Simulation summary

With DD-PBE0 on HSE06 geometries, we obtain for the complex formed by interstitial O and substitutional Y on the La site in A-type La₂O₃ (charge state -1, total spin 1/2, point group approx. Cs) (remark: this charge is never the stable one) a sum of La atomic spin populations of -0.01 electrons, a sum of O atomic spin populations of 1.01 electrons and a sum of Y atomic spin populations of 0.00 electrons.
Calculations on the complex formed by substitutional La on the Zr site and substitutional La on the Zr site in m-ZrO₂ (-1 charge state, S = 1/2, symmetry close to C1) with HSE06 (remark: this charge is never the stable one) yield a sum of La atomic spin populations of 0.01 electrons, a sum of O atomic spin populations of 1.03 electrons and a sum of Zr atomic spin populations of -0.03 electrons.